We ran DFT-r2SCAN on K2NaSrCaY3Mn4O16 (P-1) (remark: the magnetic order is undecided) and found that its highest magnetic moment on any atom is 2.39 Bohr magnetons, its spontaneous magnetization is 0.41 T and its energy change from FM to the most stable non-FM ordering is 0.0 meV per magnetic atom. We ran optB86b-vdW on HfNb2Te9 (hafnium niobium telluride) (P2_1/m) and found that its magnetic moment per atom is 0.00 μB per atom. We ran r²SCAN+rVV10 on NaLa2Sb3SeI (C2/m) and found that its calculated density is 6.07 g/cm³, its formation energy with respect to competing phases is 50 meV/atom, its cohesive energy per atom is 4.14 eV/atom and its Fermi-level density of states is 0.10 per eV per atom. We ran DFT-r2SCAN on intermetallic Cd2Pb3Bi (I4_1/amd) and found that its calculated density is 10.13 g/cm³, its formation energy with respect to competing phases is 70 meV/atom, its cohesive energy per atom is 2.08 eV/atom and its Fermi-level density of states is 0.41 per eV per atom. We ran DFT-r2SCAN on intermetallic Ti3Os2Bi2 (I4/mmm) and found that its atomic volume is 20.0 Å3/atom. We ran DFT-r2SCAN on Al2O2(TeO3) (P-1) (remark: without LO-TO splitting) and found that its highest phonon wavenumber at q = 0 (without LO–TO splitting) is 759 cm-1. We ran DFT-HSE06 on LiSrLaMg3N4 (C2/m) and found that its computed electronic band gap is 2.48 eV. We ran DFT-HSE06 on Ag7S4 (silver sulfide) (P2_1) and found that its computed electronic band gap is 0.00 eV. We ran DFT-r2SCAN on Ni4As3P2 (P-6m2) and found that its magnetic moment per atom is 0.00 μB per atom. When intermetallic Ni2Pt3 (P-1) is calculated with DFT-r2SCAN, the atomic volume is 13.8 Å3/atom. When Ba4ErRu3O12 (C2/m) is calculated with DFT-r2SCAN, the calculated density is 6.98 g/cm³ and the formation energy with respect to competing phases is 2 meV/atom. We ran r²SCAN+rVV10 on intermetallic La3Pt3Bi4 (I-43d) and found that its computed electronic band gap is 0.00 eV. We ran r²SCAN+rVV10 on beryllium diphosphide (BeP2) (C2/c) and found that its calculated density is 2.50 g/cm³, its formation energy with respect to competing phases is -218 meV/atom and its cohesive energy per atom is 4.06 eV/atom. Measurements on BeP2 (phase not stated) find a density of 2.49 g/cm³. When intermetallic TaFeCo2 (P4/mmm) is calculated with DFT-r2SCAN, the computed electronic band gap is 0.00 eV. We ran DFT-r2SCAN on the (001) surface of CaY4W2O12 (C2/m) and found that its E_surf is 1.30 J/m^2. When intermetallic TaIr3Pd2 (P-3m1) is calculated with DFT-r2SCAN, the bulk modulus K is 277 GPa. We ran DFT-PBEsol on KScO2 (R-3m) and found that its formation energy from the elements is -2.84 eV/atom. When SrPbS2 (R-3m) is calculated with G0W0@r²SCAN (with r²SCAN's spin-orbit coupling added), the computed lowest direct energy gap at the G0W0 level including spin–orbit interaction is 2.40 eV and the computed difference between the direct and fundamental band gaps (G0W0+SOC) is 0.00 eV. We ran DFT-r2SCAN on intermetallic CoIr3Ga2Al2 (Pn-3m) (remark: the magnetic order is undecided) and found that its highest magnetic moment on any atom is 1.15 Bohr magnetons, its spontaneous magnetization is 0.00 T, its magnitude of the spin polarisation P at the Fermi energy is 0.00 % and its energy change from FM to the most stable non-FM ordering is -4 meV per magnetic atom. When GaAlO3 (gallium aluminum oxide) (R3c) is calculated with DFT-r2SCAN, the calculated density is 5.32 g/cm³, the formation energy with respect to competing phases is 15 meV/atom and the cohesive energy per atom is 5.67 eV/atom. When the point defect V_Ti× in Ca14Ti13H2O39 (Pm) (Ti-rich) is calculated with DFT-r2SCAN, the defect formation energy is 2.80 eV. We ran DFT-r2SCAN on Hf5NbC6 (P-3m1) and found that its formation energy from the elements is -1.02 eV/atom. When AgIn2O4 (silver indium oxide) (Fd-3m) is calculated with DFT-r2SCAN, the formation energy from the elements is -1.22 eV/atom. When VNF (P4/mmm) is calculated with DFT-r2SCAN, the formation energy from the elements is -1.92 eV/atom.